DFT results

Formula & Space group & Functional & Mean distance between the nitrogen site and the 6 closest atoms [angstrom] \\
\hline
Al$_6$GaN$_3$As$_4$ & C2/m & DFT (PBEsol) & 2.181 \\